First-principles data

monoclinic Rb2SrZn2Se2S2 (Cm)
functional: GGA-PBEsol
energy of formation: -1.21 eV/atom

monoclinic Ba3Sr2CaO6 (C2)
functional: r²SCAN
energy of formation: -2.90 eV/atom